Calculated properties

crystal  symmetry  functional  result  experimental value
MnF₂  P-31m, trigonal  GGA-PBE  volumetric mass density 3.89 g/cc; energy above the lowest-energy combination of other phases 32 meV atom⁻¹; crystal binding energy relative to isolated atoms 4.38 eV/atom  MnF2 (P42/mnm): cohesive energy 294.8 kcal/mol; MnF2 (rutile, P42/mnm): density 3.922 g/cm³ (298 K, X-ray density)
ordered CaMg₀.₅Cd₁.₅  P6₃/mmc, hexagonal  r²SCAN  E_f -0.34 eV/atom  -
Li₅Fe₂O₇  Cc, monoclinic  r2SCAN+U  volumetric mass density 2.90 g/cc; energy above the lowest-energy combination of other phases 134 meV atom⁻¹  -
(SOF₂)(CSF₄)  P1, triclinic  r2SCAN+D4  magnetic moment per atom 0.00 Bohr magnetons per atom  -